Simulation summary

DFT-r2SCAN gives monoclinic Na$_{2}$ZnGeO$_{4}$ (#7) a ρ of 3.89 g/cm^3, a formation energy ΔE$_{cp}$ relative to the most competing phases of -20 meV atom⁻¹ and a cohesive energy per atom of 4.25 eV/atom.